First-principles data

vacuum-separated ZrO₂ (001) slab containing 6 cation layers and constructed from the monoclinic structure (space group P21/c), 2×1 cell, bare, doped with 2 Dy for Zr and 1 O vacancy per 54 Å² cell, dopants in the second cation layer
functional: r²SCAN on r²SCAN+rVV10 geometries
remark: not checked against measurements; includes a lasting rearrangement of the host
solution energy per dysprosium atom from bixbyite Dy₂O₃, releasing monoclinic ZrO₂: -0.063 eV per Dy
E_vac offset change vs. undoped film (dopant-side face − far face): -0.56 eV